Calculated properties

* LiCo3FeS5 [P1]: r²SCANh theoretical band gap E_g 1.64 eV
* Rb4BiSbCl12 [R-3m]: DFT-HSE06 theoretical band gap E_g 0.77 eV